First-principles data

DFT-PBEsol predicts that monoclinic MoV₃Se₈ [No. 12] has a minimum distance from Se to its nearest neighbors of 2.452 Å and a d_max from Se to its first coordination shell of 2.493 Å.
DFT-r2SCAN gives monoclinic Pb₃SSe₂ [No. 12] a minimum distance from Se to its nearest neighbors of 3.059 Å and a d_max from Se to its first coordination shell of 3.095 Å.
r2SCAN+D3(BJ) gives monoclinic WMo₃S₆Se₂ [No. 6] a minimum distance from Se to its nearest neighbors of 2.521 Å and a d_max from Se to its first coordination shell of 2.528 Å.
rev-vdW-DF2 predicts that PtWSe4 [P2/m] has a minimum distance from Se to its nearest neighbors of 2.530 Å and a d_max from Se to its first coordination shell of 2.585 Å.
PBE+D3(BJ) gives monoclinic Zr₂TiMoSe₈ [No. 10] a minimum distance from Se to its nearest neighbors of 2.558 Å and a d_max from Se to its first coordination shell of 2.668 Å.
PBE+D3(BJ) gives monoclinic As₂Se₃ [No. 12] a minimum distance from Se to its nearest neighbors of 2.459 Å and a d_max from Se to its first coordination shell of 2.988 Å.
PBE+D3(BJ) gives monoclinic Sn₅S₃Se₇ [No. 8] a minimum distance from Se to its nearest neighbors of 2.699 Å and a d_max from Se to its first coordination shell of 2.740 Å.
PBE+D3(BJ) gives monoclinic W₂Se₃S [No. 8] a minimum distance from Se to its nearest neighbors of 2.529 Å and a d_max from Se to its first coordination shell of 2.543 Å.